Simulation summary

La2Co3Ir (R-3m, #166) by hybrid DFT (HSE06) => calculated band gap 0.00 eV
Sc4Pt2CuZn, (11-20) thin film, ~9 Å slab cut parallel to {110} of the cubic parent structure, with Ni occupying the outermost Cu sites by hybrid DFT (HSE06) => calculated band gap 0.00 eV
BiTe2 (C2/m, #12) by TM => calculated band gap 0.45 eV
Ba2CdBi2 (Cmc2_1, #36) by r2SCAN+rVV10 => calculated band gap 0.33 eV
SrMg4 (110) (I4/m, #87), 20.3 Å thick film by HISS => calculated band gap 0.00 eV
CdGePAs (Cc, #9) by hybrid DFT (HSE06) => calculated band gap 1.02 eV
Mg5Rh6Bi (010) (Cmmm, #65), 19.8 Å thick film by DFT (r2SCAN) => calculated band gap 0.00 eV
Zn6S2Te3Se (P1, #1) by hybrid DFT (HSE06) => calculated band gap 2.16 eV
Cd4SnSe5 (100) (I4/mmm, #139), 8.0 Å thick film by hybrid DFT (HSE06) => calculated band gap 1.67 eV
BaAgZn2 (R3m, #160) by HISS => calculated band gap 0.00 eV
KCrTe2 (R-3m, #166) by hybrid DFT (HSE06) => calculated band gap 0.67 eV
Ni8N (Fm-3m, #225) by hybrid DFT (HSE06) => calculated band gap 0.00 eV
NaLuO2 (10-10) (R-3m, #166), 3.8 Å thick film by DFT (r2SCAN) => calculated band gap 0.82 eV
Sc2Mn3Al (R-3m, #166) by DFT (r2SCAN) => calculated band gap 0.00 eV
Hf2Nb3C2N3 (C2/m), (100) surface, 4.6 Å film by r2SCAN+SOC => calculated band gap 0.00 eV
Mg3Pt2PdGa3 (10-10) (P-62m, #189), 6.0 Å thick film by HSEsol => calculated band gap 0.00 eV